Calculated properties

2H-AlN, complex formed by substitutional hafnium on the aluminum site and substitutional lithium on the aluminum site, charge state 0, total spin 1/2, approximate point group C1 by PBEsol on HSE06 geometries => net spin on all the Al atoms 0.02 electrons, net spin on all the Hf atoms 0.00 electrons, net spin on all the Li atoms 0.03 electrons, net spin on all the N atoms 0.95 electrons
corundum (Al2O3), complex formed by substitutional magnesium on the aluminum site and substitutional magnesium on the aluminum site, S = 1 center with charge 0, pseudo-C_i symmetry by PBEsol on HSE06 geometries => net spin on all the Al atoms -0.01 electrons, net spin on all the Mg atoms 0.01 electrons, net spin on all the O atoms 2.00 electrons